{"formula": "HfMn2FeCo4", "sg": "P4/mmm", "xc": "r²SCAN", "calculated band gap [eV]": 0.00}
{"formula": "Ge31Si", "sg": "I-43m", "case": "wavelength: 940, thickness: 600, diameter: 5, bias: 1.2, gap: HSE06, bands: hse06, electron mobility: 3900, hole mobility: 1900", "xc": "a photodiode's simulation (drift-diffusion from r2SCAN and HSE06, with an input set by hand)", "remark": "with an input set by hand", "photodiode bandwidth [GHz]": 132.40, "quantum efficiency at 940 nm [%]": 78, "bandwidth-efficiency product [GHz]": 103.38, "saturation current density [A/cm²]": 48636.4}
{"formula": "Sc7Hf2TaN10", "sg": "P2/m", "xc": "r²SCAN", "density [g/cm³]": 7.34, "energy above competing phases [meV/atom]": 32, "cohesive energy [eV/atom]": 6.93, "states at Fermi level [per eV per atom]": 0.19}
{"formula": "Nb17V6Tc8O16", "sg": "I4/mmm", "xc": "r²SCAN", "density [g/cm³]": 8.02, "energy above competing phases [meV/atom]": 36, "cohesive energy [eV/atom]": 6.59, "states at Fermi level [per eV per atom]": 0.39}
{"formula": "KV4O8", "sg": "I4/m", "xc": "r²SCAN", "largest atomic moment [μB]": 0.99, "magnetisation [T]": 0.41, "size of the spin polarisation at Fermi level [%]": 100, "lead of parallel spins over the best other order [meV per magnetic atom]": 16}
{"formula": "ZnSiSb2", "sg": "I-42d", "xc": "r2SCAN+rVV10", "bulk modulus [GPa]": 60}
{"formula": "NaCd2AlTe4", "sg": "I-42m", "xc": "r²SCAN", "net moment [μB/atom]": 0.00}
{"formula": "BaPr3Cu4", "sg": "R-3m", "xc": "r2SCAN+rVV10", "energy of formation [eV/atom]": -0.10}
{"formula": "ScZrPt2SnBi", "sg": "P-4m2", "xc": "r²SCAN", "energy of formation [eV/atom]": -1.10}
{"formula": "SrHfZr2N4", "sg": "R3m", "xc": "r²SCAN", "density [g/cm³]": 8.01, "energy above competing phases [meV/atom]": 15, "cohesive energy [eV/atom]": 6.61, "states at Fermi level [per eV per atom]": 0.21}
{"formula": "HgSbP", "sg": "P3m1", "xc": "r²SCAN", "ratio of the second-greatest to the greatest of the three principal plasma energies": 0.83, "share of sunlight that a flat surface absorbs [%]": 41, "plasmonic quality −ε1/ε2 at 1064 nm": 0.08, "reflectance at 1064 nm [%]": 53, "contrast of the reflectance between polarisations at 1064 nm [points]": 17}
{"formula": "Ga3PTe3", "sg": "Cc", "case": "temperature: 300", "xc": "Boltzmann equation in PET-MAD, on a structure that the potential relaxed and DFT didn't", "share of the lattice thermal conductivity that is tunnelling between modes at 300 K by the Boltzmann equation in a learned potential [%]": 1.10, "share of the heat-carrying phonons' scattering that is by four-phonon collisions at 300 K by the Boltzmann equation in a learned potential [%]": 8.8, "free path beyond which half of the heat is carried at 300 K by the Boltzmann equation in a learned potential [nm]": 117.7, "lattice thermal conductivity along a at 300 K by the Boltzmann equation in a learned potential [W/(m K)]": 6.17, "lattice thermal conductivity along b at 300 K by the Boltzmann equation in a learned potential [W/(m K)]": 3.95, "lattice thermal conductivity along c at 300 K by the Boltzmann equation in a learned potential [W/(m K)]": 6.23}
{"formula": "PtGeS", "sg": "P213", "xc": "r2SCAN+rVV10", "volume [Å³/atom]": 16.9}
{"formula": "Ba2SiO4", "sg": "P213", "case": "start: r²SCAN", "xc": "GW (G0W0@r2SCAN)", "calculated band gap [eV]": 6.47}
{"formula": "NbZn2Ga", "sg": "P42/mmc", "xc": "r²SCAN", "shear modulus [GPa]": 89, "Young's modulus [GPa]": 220}
{"formula": "Li2Ti3Pd2AuIn2Al", "sg": "I-4m2", "case": "(102) face", "xc": "r²SCAN", "remark": "may be polar", "surface energy [J/m2]": 1.67}